With r²SCAN+rVV10, we obtain for a free-standing (101) film of 5 cation layers cut from tetragonal (P42/nmc) Hf0.5Zr0.5O2 (indexed on a 3.6 × 3.6 × 5.2 Å cell, Hf and Zr in alternate planes, with 2 H2O taken up on each face per 45 Å² cell) (remark: not checked against measurements; it may have no barrier to the lower form; only metastable) a relative energy (vs. this slab's lowest-energy structure found) of 7 meV per cation.